Simulation summary

[DFT (r2SCAN)] Zn₂Sn₂AsP₃ (space group C2, No. 5): calculated density = 4.79 g/cm3, decomposition energy ΔEd (compound minus competing phases) = 3 meV per atom, cohesive energy per atom = 3.08 eV per atom
[DFT (r2SCAN)] CaLa₂Ru₆P₆ (space group Immm, No. 71): relative spread of the superconducting gap over the Fermi surface (r2SCAN, with any SOC correction) = 97 %, intrinsic London penetration depth from r²SCAN, with any correction for spin-orbit coupling = 76 nm, clean-limit coherence length (r2SCAN, with any SOC correction) = 208 nm, λ⟨ω²⟩ (r2SCAN, with any SOC correction) = 286 meV², ω_log (r2SCAN, with any SOC correction) = 14.6 meV
[a model fitted to full electron-phonon transport (PBEsol, on bands fitted to HSE06's, with spin-orbit coupling)] 1T-GeI₂: (S²σ)_max for holes = 6.2 μW/(cm K²)
[rev-vdW-DF2] Y3C (space group R-3m): calculated density = 4.64 g/cm3, decomposition energy ΔEd (compound minus competing phases) = 60 meV per atom, density of states at the Fermi level = 1.10 per eV per atom
[DFT (r2SCAN)] Tb₂InGe₂ (space group P4/mbm, No. 127) (remark: 4f moments left out): total magnetic moment per atom = 0.00 Bohr magnetons per atom
[phonons alone in r²SCAN, at 300 K] β-ZrSi: electron mean free path λ at 300 K (r2SCAN, with any SOC correction) = 18.6 nm, phonon contribution to the electrical resistivity at 300 K at the r2SCAN level, with any spin-orbit coupling (SOC) correction included = 13.42 μΩ cm
[r²SCAN+rVV10] Sc3AsTe3 (space group Pm-3m), (210) surface: γ_surf = 0.64 J/m2
[DFT (r2SCAN)] BaCr₂O₄ (space group Pmmn, No. 59): E_f = -2.63 eV per atom
[DFT (r2SCAN)] La3P2Te (space group C2/m): absolute reflectance anisotropy between polarizations at 633 nm = 0 points, mean imaginary relative permittivity ε″ due to interband transitions in the 800–2500 nm range = 1.4, mean absorption cross section per unit volume of a small sphere in water at wavelengths from 700 to 1350 nm = 11.4 μm² per μm³, mean absorption cross section per unit volume of a small sphere in water at wavelengths from 400 to 700 nm = 8.3 μm² per μm³
[r²SCAN+rVV10] HoCu₂Ge₂ (space group I4/mmm, No. 139): ωp (maximum over directions) = 4.96 eV, range of the plasma energy ħω_p over all directions (highest minus lowest) = 0.63 eV
[DFT (r2SCAN)] Sc₄SeS₅ (space group C2/m, No. 12): highest principal lattice thermal conductivity (LTC) at 300 K from an r2SCAN phonon BTE calculation = 8.25 W m⁻¹ K⁻¹, isotopically pure average lattice thermal conductivity at 300 K (r2SCAN, BTE) = 5.24 W m⁻¹ K⁻¹, 4-phonon to total scattering rate ratio for heat-carrying modes (phonon BTE, r2SCAN, 300 K) = 6.1 %, phonon mean free path at 50% cumulative lattice thermal conductivity at 300 K (BTE, r2SCAN) = 26.7 nm, BTE-calculated LTC along the a axis at 300 K using r2SCAN = 4.65 W m⁻¹ K⁻¹, b-axis κl at T = 300 K obtained by solving the BTE with the r²SCAN functional = 8.25 W m⁻¹ K⁻¹
[DFT-PBEsol] Ti₁₀Ga₃As₃ (space group P6̄2m, No. 189): 300 K nanowire resistivity for a square cross section 8 nm on a side = 49.9 μΩ cm